Task: estimate the r2SCAN+rVV10 result for the band of the O-H stretch of weakly hydrogen-bonded OH bonded to Si (the higher in wavenumber of 2 such; one mode per cell) at the reacting site before the step O-SiMe3* + Sn(NMe2)4 → O-Sn(NMe2)3* + SiMe3(NMe2) (earlier: SiMe3(NMe2) binds at O-H and loses NMe2 as HNMe2) on hydroxylated α-cristobalite SiO2(101) (single silanols, 4.9 OH/nm²) (1.6 nm² cell) (remark: such values missed their lab check in r2SCAN+rVV10; rough for a hydrogen-bonded group).
Answer: anharmonic wavenumber estimated from a Morse potential 3566 cm^-1

Q: What does r2SCAN+rVV10 give for the band of the N-H stretch of weakly hydrogen-bonded NH bonded to two Si (one mode per cell) at the reacting site after the step N-H* + HfCl4 → N-HfCl3* + HCl on β-Si3N4(0001) functionalized with NH2 at 6.0/nm² and NH at 6.0/nm² (1.5 nm² cell) (remark: such values missed their lab check in r2SCAN+rVV10; the product may have lower forms; rough for a hydrogen-bonded group)?
A: The anharmonic wavenumber estimated from a Morse potential is 3328 cm^-1.